Crystal  Symmetry  System  Functional  Remark  DOS near EF (about ±0.2 eV) [states/eV per atom]
rock-salt aluminium arsenide  Fm-3m  (001)-oriented surface, 13.1 Å film  DFT (r2SCAN)  doubtful  0.349
Pt2GeSi  Pmc2_1  -  DFT (PBE)  -  0.247